First-principles data

hydroxylated α-Al<sub>2</sub>O<sub>3</sub>(0001) slab carrying 15.3 bridging OH groups per square nanometer of surface, Cl atom (bonded to Al; accepting 2 H bonds from O; one of 2 alike) of intact adsorbed AlMeCl2, surface concentration Γ = 0.73 nm⁻² by PBEsol ΔSCF on r2SCAN+rVV10 geometries (remark: not checked against measurements) => core-level Cl 2p3/2 binding-energy shift (relative to Cl bonded to Al in gaseous AlMeCl2) -2.46 eV
bare Mo(110), Cl atom (in Cl3MoO; bonded to Mo, and to 2 Mo of the surface; one of 2 alike) of the adsorbed product of the step MoOCl4 → MoOCl3* + Cl*, coverage 0.89 per nm² by RPBE ΔSCF on r2SCAN+rVV10 geometries (remark: not checked against measurements; the product may have lower forms) => Cl 2p3/2 binding energy plus the adsorbate-free surface's work function minus the 2p3/2 binding energy of Cl bonded to Mo in gaseous MoOCl<sub>4</sub> -2.04 eV
bare β-Si3N4(10-10), Cl atom (bonded to Si of the surface) of reacted AlMe2Cl (split into CH3Al (on N), CH3 (on Si) and Cl (on Si)), coverage 0.76 per nm² by HSE06 ΔSCF on r2SCAN+rVV10 geometries (remark: not checked against measurements; other products may be lower) => core-level Cl 2p3/2 binding-energy shift (relative to Cl bonded to Al in gaseous AlMe2Cl) 0.34 eV
bare Ru(0001), Cl atom (bonded to 3 Ru of the surface) of the adsorbed product of the step WCl5 → WCl4* + Cl*, coverage 0.99 per nm² by PBEsol ΔSCF on r2SCAN+rVV10 geometries (remark: not checked against measurements; the product may have lower forms) => Cl 2p3/2 binding energy plus the adsorbate-free surface's work function minus the 2p3/2 binding energy of Cl bonded to H in gaseous HCl -3.24 eV
a-HfO<sub>2</sub> (6.7 OH/nm²), Cl atom (bonded to B; accepting an H bond from O; one of 2 alike) of intact adsorbed BCl3, surface concentration Γ = 0.84 nm⁻² by r2SCAN ΔSCF on r2SCAN+rVV10 geometries (remark: not checked against measurements; one small patch, and a learned potential made the glass; a bond of the surface opens) => Cl 2p3/2 core-level shift (CLS) from the line of Cl bound to B in gas-phase BCl<sub>3</sub> -2.91 eV, initial-state component of the Cl 2p3/2 binding energy shift with respect to Cl bound to B in gaseous BCl<sub>3</sub> -1.65 eV, Cl 2p3/2 final-state shift (screening part only) vs. B-bonded Cl in BCl<sub>3</sub>(g) -1.26 eV
α-cristobalite SiO<sub>2</sub> (101) with silanol number α<sub>OH</sub> = 4.9 nm⁻² (single silanols), Cl atom (in Cl3HHfLaO2; bonded to Hf and La) of the adsorbed product of the step La-O-H* + HfCl4 → La-O-HfCl3* + HCl (earlier: LaCp3 binds at O-H and loses Cp as CpH, then H2O replaces the grafted group's Cp with OH, releasing CpH (twice)), surface concentration Γ = 0.61 nm⁻² by HSE06 ΔSCF on r2SCAN+rVV10 geometries (remark: not checked against measurements; the product may have lower forms) => Cl 2p3/2 core-level shift (CLS) from the line of Cl bound to Hf in gas-phase HfCl<sub>4</sub> -1.27 eV
Si(100)-(2×1), with one F on each dimer atom, Cl atom (in CH3AlCl; bonded to Al) of reacted AlMe2Cl (split into CH3AlClF (with F from the slab, on F) and CH3 (on Si)), coverage 0.85 per nm² by PBEsol ΔSCF on r2SCAN+rVV10 geometries (remark: not checked against measurements; other products may be lower) => core-level Cl 2p3/2 binding-energy shift (relative to Cl bonded to Al in gaseous AlMe2Cl) -0.47 eV